compound	space group	system	theory	remark	result
monoclinic BeGeAsP	Cc, monoclinic	B-for-Ge substitution (B_Ge)	a hydrogen-like model (on r2SCAN's band mass)	a hydrogen-like estimate	deepest defect transition level, from the nearer of the VBM and CBM 0.04 eV; ionisation energy of the B acceptor (EA − E_VBM) 0.04 eV
cubic trihafnium tetranitride	I-43d, cubic	-	hybrid DFT (HSE06)	-	heat of formation -1.51 eV atom⁻¹
orthorhombic V2TeO7	P212121, orthorhombic	-	hybrid DFT (HSE06)	-	calculated band-gap energy 3.61 eV
tetragonal In9AlSb2As8	P-4, tetragonal	(130) surface	r2SCAN+rVV10	perhaps lowered by a distortion	surface energy γ 0.74 J m-2
tetragonal Li4Pr2BeSiO8	P-42m, tetragonal	-	DFT (r2SCAN)	-	K0 139 GPa
triclinic Sb32O47Te	P1, triclinic	-	r2SCANh	-	calculated band-gap energy 2.98 eV
trigonal Co2NiPt4Cu2	P-3m1, trigonal	-	DFT (r2SCAN)	-	V/N 13.3 Å³/atom
orthorhombic K2AuAs	Cmcm, orthorhombic	-	DFT (r2SCAN)	-	K0 23 GPa
PbZn5S6	C2/m	-	r2SCAN+rVV10	-	K0 64 GPa
cubic CaPtSi	P213, cubic	(110) surface, slab: large	the study of adsorption in BEEF-vdW (on RPBE's structures)	-	σ(E_ads) of CO from the BEEF-vdW ensemble 0.17 eV
ScAl19As20	P-4	-	DFT (r2SCAN)	-	rigidity modulus 40 GPa; elastic modulus 103 GPa
Mo8GeSi15	P4mm	dilute Ge solute	DFT (r2SCAN)	-	dopant solution energy 0.15 eV; enthalpy of solution of the dopant at saturation 0.23 eV; impurity relaxation volume Ω_rel 2.5 Å³
triclinic GdAg7HgSn3Te4Se8	P1, triclinic	-	DFT (r2SCAN)	-	V/N 29.7 Å³/atom
monoclinic Th3ZrTiN5	Cm, monoclinic	-	DFT-PBEsol	-	rigidity modulus 103 GPa; elastic modulus 260 GPa
hexagonal BaCu	P63/mmc, hexagonal	-	DFT (r2SCAN)	-	heat of formation -0.04 eV atom⁻¹
La3As2Cl2	R-3m	-	r2SCAN+D4	-	V/N 30.1 Å³/atom
tetragonal Pt5PbBi	I4/mmm, tetragonal	-	DFT (LDA)	-	magnetic moment per atom 0.00 Bohr magnetons per atom
rhombohedral NiInO3	R3, rhombohedral	-	DFT (r2SCAN)	-	calculated direct band gap 0.50 eV
trigonal RhBi2	P31m, trigonal	-	DFT (r2SCAN)	-	heat of formation -0.16 eV atom⁻¹
orthorhombic Co5Ni7ZnSi12	Pmm2, orthorhombic	-	DFT (r2SCAN)	-	highest magnetic moment on any atom 0.65 μB; saturation magnetization 0.07 T; magnitude of the spin polarisation of the Fermi-level density of states 24 %; min(E_non-FM) − EFM 16 meV per magnetic atom
cubic Li2PtSn	F-43m, cubic	-	DFT (r2SCAN)	-	calculated band-gap energy 0.00 eV
tetragonal Cu2MoTe4	I-42m, tetragonal	-	r2SCANh	-	calculated direct band gap 1.20 eV; calculated energy gap including spin-orbit interaction 0.90 eV; density 5.99 g/cc; energy relative to competing phases 27 meV atom⁻¹
trigonal NaRhS2	P-3m1, trigonal	-	DFT (r2SCAN)	-	calculated band-gap energy 1.22 eV
monoclinic GaAl2N3	Cc, monoclinic	-	DD-RSH-CAM with spin-orbit coupling	-	calculated excess of the smallest direct bandgap over the fundamental bandgap at the DD-RSH-CAM level 0.00 eV
cubic Sc2InS4	Fd-3m, cubic	(310) surface	DFT (r2SCAN)	-	work function 4.11 eV
Sc2Hf5NbN8	I4/mmm	(001) surface	the study of adsorption in HSE06 (starting from r2SCAN's structures)	-	adsorption energy E_ads of CO calculated with the HSE06 hybrid functional -1.43 eV
tetragonal CsBaCa2SnSb	P4/nmm, tetragonal	-	r2SCAN+rVV10	-	K0 24 GPa
monoclinic Ti5Ga2	P21/m, monoclinic	(102) surface	DFT-PBEsol	-	surface energy γ 2.09 J m-2
hexagonal TlAg3CdTiO6	P-6c2, hexagonal	-	hybrid DFT (HSE06)	-	magnetic moment per atom 0.00 Bohr magnetons per atom
cubic Si9P4S12	I-43m, cubic	-	DFT (r2SCAN)	-	K0 31 GPa
MnPt	Pnma	-	DFT (r2SCAN)	-	heat of formation -0.64 eV atom⁻¹
stannite Cu2ZnSiTe4	-	-	DFT-PBEsol	-	K0 59 GPa